| crystal | symmetry | system | functional | remark | result |
|---|---|---|---|---|---|
| additional F atom adsorbed on the Si-terminated (112) surface of tetragonal MoSi2 carrying 16.9 preadsorbed F per nm² | - | cell cross-section 1.24 nm^2 | rev-vdW-DF2 | this method missed its lab check on clean surfaces; the surface itself rearranges; the layer has a lower arrangement that the search missed; may include a further rebuilding of the surface | adsorption energy (negative if bound) -4.52 eV; change in adsorption energy from the clean surface (positive if weaker) 1.09 eV |
| gaseous P(NH2) | - | name: amidophosphorus | binary-encounter-Bethe (BEB) theory on G0W0 levels//ωB97X-D3(BJ) | not checked against measurements; a ground state's spin is unsure | total electron-impact ionization cross section at 8 eV 0.0256 Å²; total electron-impact ionization cross section at 10 eV 0.396 Å²; total electron-impact ionization cross section at 12 eV 0.923 Å²; total electron-impact ionization cross section at 15 eV 1.92 Å²; total electron-impact ionization cross section at 20 eV 3.38 Å²; total electron-impact ionization cross section at 30 eV 5.35 Å² |
| HfO4Si | I4_1/amd, tetragonal | point defect Y_Hf, charge 0, spin 1/2, about C1 symmetry, nucleus: Si with 4 O at 1.60 to 1.66 Å, 1.66 Å from the atom with the most spin | r²SCAN on HSE06 geometries | the defect's images may have set the spin's place | net spin on the atom (in its Voronoi cell) -0.009 electrons |
| bare Ir(111) | - | O atom (in C2CoNO3; bonded to C; O-C 1.17 Å) of reacted Co(CO)3(NO) (split into C2CoNO3 (on Ir) and CO (on Ir)), coverage 0.98 per nm² | PBEsol ΔSCF on r²SCAN+rVV10 geometries | not checked against measurements; other products may be lower | core-level O 1s binding-energy shift (relative to O bonded to C in gaseous Co(CO)3(NO), after adding the adsorbate-free surface's work function) -3.40 eV |
| HfZrO4 | Pc | C on O's site next to Sr on Hf's site, an ordered alloy, in its lowest form at each charge | DD-r²SCAN | its two charges lie on unlike sites or axes; not checked against measurements | transition level above valence band (-1/-2) 3.98 eV; pressure coefficient of the transition level's height above the valence band (-1/-2) 9 meV/GPa; pressure coefficient of the transition level's depth below the conduction band (-1/-2) 4 meV/GPa |
| 4H-CSi | P6_3mc, hexagonal | vanadium substituting for Si paired with P substituting for Si, 4H polytype, charge 0, spin 1, on the quasi-cubic site of Si and the quasi-cubic site of Si, about C1 symmetry, nucleus: C with 3 Si at 1.84 to 1.85 Å and 1 V at 2.05 Å, 2.05 Å from the atom with the most spin | HSE06 | - | principal ¹³C hyperfine value (smallest in size) -12.6 MHz; principal ¹³C hyperfine value (middle in size) -14.2 MHz; principal ¹³C hyperfine value (largest in size) -14.6 MHz; core-polarization part of the isotropic ¹³C hyperfine coupling 1.67 MHz |
| diffusion of the interstitial C along the coincidence interface of tetragonal MoSi2(110) with Ti-terminated TiN(111) | - | matched at 4:9 surface cells, rotated by 0.1°, TiN strained by 0.9% and 0.6% | RPBE | the same calculation in r2SCAN missed its lab check; an idealized interface | segregation energy from the same defect in bulk MoSi2 (negative if bound) -3.31 eV |
| amorphous In-Ga-Zn oxide (In:Ga:Zn = 1:4:1) | - | In atom (bonded to 5 O at 2.06 to 2.26 Å), defect-free, quenched sample 5 | LAK on r²SCAN geometries | such values missed their lab check, which had only other elements; a learned potential made the glass | quadrupole coupling C_Q of ¹¹⁵In 313 MHz |
| B4 OZn | - | nearest-neighbor V_O–Na_Zn pair, charge 0, spin 1/2, about Cs symmetry, nucleus: Na with 3 O at 2.16 to 2.18 Å, part of the defect, 3.27 Å from the atom with the most spin | r²SCAN on HSE06 geometries | this charge is never the stable one | quadrupole coupling eQVzz/h of ²³Na 5.16 MHz; net spin on the atom (in its Voronoi cell) 0.082 electrons |
| gas-phase ligand exchange between SnCl2 and BBr3 to form SnBrCl and BBr2Cl | - | - | PBE0-D3(BJ)//ωB97X-D3(BJ) | not checked against measurements | transition-state enthalpy at 298 K (relative to the separated reactants, singlet path, step 1 of 2) -17.5 kJ/mol |
| amorphous In-Zn oxide (In:Zn = 1:2) | - | O atom (bonded to 1 In and 3 Zn; to 2 In and 2 Zn without the defect; 2.45 Å from the defect) at an O vacancy holding two H (charge +2; as one H on metal and a hydroxyl; the missing O was bonded to 1 In and 3 Zn; nearest metals Zn at 1.9 Å, Zn at 2.0 Å, In at 2.2 Å, Zn at 2.2 Å and Zn at 2.8 Å) | r²SCAN | not checked against measurements; a learned potential made the glass; without the cell's charged background, about 0.2 eV higher per unit of positive charge; with the core hole its sign may differ | initial-state O 1s binding-energy shift (relative to its element's mean in the defect-free film) 0.63 eV; initial-state O 1s binding-energy shift (relative to the same atom without the defect) 0.48 eV |
| the aqueous equilibrium [Sn(C6H5O7)(H2O)]⁻ ⇌ [Sn(C6H4O7)(H2O)]²⁻ + H⁺ | - | ligand, in any protonation state: citrate | r²SCAN-D4/SMD//B3LYP-D4 with 12 explicit outer waters | the same calculation in ωB97M-V/SMD missed its lab check; the method's mean absolute error on like measurements is 2.6 log units | pKa at 25 °C 1.7 |
| beta-N4Si3 | - | nearest-neighbor O_i–Hf_Si pair, charge -1, spin 1/2, about C1 symmetry, nucleus: O with 1 Si at 1.79 Å, 1 Hf at 2.04 Å and 1 N at 2.06 Å, part of the defect and with the most spin | HSE06 | this charge is never the stable one | principal ¹⁷O hyperfine value (smallest in size) 41.2 MHz; principal ¹⁷O hyperfine value (middle in size) 42.4 MHz; principal ¹⁷O hyperfine value (largest in size) -201 MHz; core-polarization part of the isotropic ¹⁷O hyperfine coupling 70.4 MHz |
| fluorinated bixbyite In2O3(111), with 3.4 F per nm² | - | reaction In(tfac)* + 2 F* → In vacancy + InF2(tfac)(g) (tfac = trifluoroacetylacetonate) at a top In atom (originally bonded to 3 O and 3 F), 1.78 nm² cell | HSE06-D3(BJ)//r²SCAN+rVV10 | not checked against measurements; a state may be metastable | desorption energy of the etch product 5.66 eV |
| fluorinated monoclinic HfO2(-111) surface (18.3 F/nm²) | - | C atom (bonded to N and 2 C; one of 2 alike) of intact adsorbed benzotriazole, areal coverage of 0.76 per square nanometer | HSE06 ΔSCF on r²SCAN+rVV10 geometries | its lab check passed, but had no case like this; the surface is metastable, as it has a lower form; a bond of the surface opens | core-level C 1s binding energy (from the vacuum level of the adsorbate-free surface, calibrated to one measured line) 292.84 eV |
| surface reaction CHCHCHCHC* → CHCHC* + C2H2* on the Si termination of HfSi(210) indexed with b < c < a | - | - | harmonic transition-state theory on RPBE//rev-vdW-DF2 | a much lower path may exist | log10 of the forward rate constant in s⁻¹ (200 °C) -5.2; log10 of the forward rate constant in s⁻¹ (300 °C) -2.1; log10 of the forward rate constant in s⁻¹ (400 °C) 0.2; log10 of the backward rate constant in s⁻¹ (300 °C, per site at unit coverages) 1.5 |
| [Cd(C6H5O7)(OH)(H2O)2]²⁻ anion in water | - | octahedral, singlet, ligand bound by 1 alcohol OH and 2 carboxyl O, protonated at coordinated alcohol O; ligand, in any protonation state: citrate | B3LYP-D4/C-PCM with 12 explicit outer waters | - | mean bond length from Cd to the ligand's carboxyl O 2.338 Å; mean bond length from Cd to the ligand's alcohol OH 2.399 Å; mean bond length from Cd to hydroxide 2.181 Å; mean bond length from Cd to water 2.388 Å; number of hydrogen bonds donated to the outer waters 4; number of hydrogen bonds accepted from the outer waters 11 |
| monoclinic ZrO2(-111) hydroxylated to 4.5 bridged OH groups/nm² | - | C atom (bonded to 2 H and 2 C; one of 2 alike) of intact adsorbed BuSH, areal coverage of 0.75 per square nanometer | HSE06 ΔSCF on r²SCAN+rVV10 geometries | not checked against measurements; at best metastable, as a reacted form is lower; a bond of the surface opens | core-level C 1s binding-energy shift (relative to C bonded to 2 H and 2 C in gaseous BuSH, the lower in binding energy of 2 such) -1.01 eV |
| alpha-GaN | - | nearest-neighbor Si_Ga–Li_Ga pair, charge +1, spin 1, about C1 symmetry, nucleus: Ga with 4 N at 1.92 to 1.95 Å, 1.95 Å from the atom with the most spin | DD-PBE0 on HSE06 geometries | - | quadrupole coupling eQVzz/h of ⁶⁹Ga 12.9 MHz; net spin on the atom (in its Voronoi cell) -0.006 electrons |
| amorphous In-Ga-Zn oxide (In:Ga:Zn = 2:1:3) | - | In atom (with a share of the trapped electrons; neighbours O at 2.12, 2.14, 2.14 and 2.25 Å; nearest metal In at 3.18 Å; 2.01 Å from the defect) at an O vacancy (charge 0; the missing O was bonded to 3 In; nearest metals In at 1.9 Å, In at 2.0 Å, In at 2.6 Å, Ga at 2.7 Å and Ga at 3.2 Å) | HSE06 ΔSCF on r²SCAN geometries | not checked against measurements; a learned potential made the glass | core-level In 3d binding-energy shift (relative to its element's mean in the defect-free film) -0.64 eV |
| reaction 2 Ni(EtCp)2(g) + 3 Al(C2H5)3(g) → Ni2Al3(s) + 4 cyclo[C(CHCH3)CHCHCHCH](g) + 9 C2H4(g) + 13/2 H2(g) | - | - | optB88-vdW//rev-vdW-DF2 | this method missed its lab check, putting depositions too far uphill | electronic reaction energy 7.76 eV; reaction free energy with each gas at 1 bar (200 °C) -3.17 eV; reaction free energy with each gas at 1 bar (300 °C) -5.06 eV; reaction free energy with each gas at 1 bar (400 °C) -6.95 eV |
| LiF(100) | - | reaction Li(OH)* → Li vacancy + Li(OH)(g) at a top Li atom (originally bonded to 5 F), 1.18 nm^2 surface supercell | rev-vdW-DF2//r²SCAN+rVV10 | not checked against measurements | desorption energy of the etch product 3.54 eV |
| MoO2Cl2 at the mono-H-terminated Ge(110) surface, one H per topmost Ge | - | molecular adsorption, coverage 0.74 nm⁻² | r²SCAN+rVV10 | - | deformation energy of the surface 0.01 eV; deformation energy of the adsorbate 0.01 eV; interaction energy of the deformed adsorbate and surface -0.39 eV; nonlocal dispersion term of the adsorption energy -0.25 eV; zero-point energy change on adsorption 0.01 eV; highest harmonic wavenumber of the adsorbate 1028 cm-1 |
| Mg+Ta co-substituted Hf0.5Zr0.5O2 with the tetragonal P42/nmc structure (cation-site fractions: 6.25% Mg, 12.5% Ta) | - | fully relaxed, single Hf13Zr13Ta4Mg2O64 SQS | r²SCAN+rVV10 | not checked against measurements; the tetragonal cell is distorted, and is tetragonal only on average | mean optical permittivity 4.92 |